First-principles data

With r²SCAN, we obtain for chlorine trapped by the boron vacancy in NbB2 (niobium diboride) (space group P6/mmm) (Cl next to 1 B) (remark: the real crystal is probably full of vacancies, unlike this ideal one) a shortest Cl-B distance of 1.75 Å and a distance of Cl from the nearest ideal B site (a vacated one) of 0.62 Å.